Zr4WGe3 (No. 140) by PBEsol => volume 18.0 Å³ per atom
Ag2CuSiS2Se2 (C2) by PET-MAD-S 1.6 (machine-learned potential) (remark: without LO-TO splitting) => highest zone-center phonon frequency 454 cm⁻¹
calcium hafnium oxide (CaHfO3) (No. 148) by DD-RSH-CAM => theoretical band gap 8.14 eV
LuLiO2 (No. 194) by PBEsol => volume 14.1 Å³ per atom